Calculated properties

## InGaZnO4 [P2/m], W on Ga's site, Ga and Zn ordered in rows, charge +3, atom: Ga with 4 O at 1.83 to 1.93 Å, 3.3 Å from the defect
r²SCAN ΔSCF results
remark: such values missed their lab check, which had only other elements
change in gallium 2p binding energy from its perfect-crystal value: 1.27 eV
initial-state contribution to the Ga 2p core-level shift relative to the perfect crystal: 1.31 eV
final-state relaxation contribution to the Ga 2p BE shift from the perfect-lattice value: -0.04 eV